Computed values

| compound | space group | case | method | remark | lattice thermal conductivity perpendicular to the c axis at 300 K [W m⁻¹ K⁻¹] | phonon thermal conductivity parallel to the c-axis at T = 300 K [W m⁻¹ K⁻¹] |
|---|---|---|---|---|---|---|
| 4H-silicon carbide | P6_3mc, No. 186 | manganese on the silicon site, 4H polytype, quasi-cubic (k) Si site, charge +1, 2 unpaired electrons, no free-carrier scattering, 1e20 defects/cm³ | r2SCAN + T-matrix and Boltzmann transport | this method missed its lab check on dopants that give free carriers; the defect's scattering is probably a little low; leaves out scattering by the defect's spin or reorientation | 249 | 217 |
| aluminum nitride | - | carbon on the aluminum site, neutral, 1 unpaired electron, C relaxed off the site, 1e20 defects/cm³ | r2SCAN + T-matrix and Boltzmann transport | this method missed its lab check; leaves out scattering by the defect's spin or reorientation | 200 | 189 |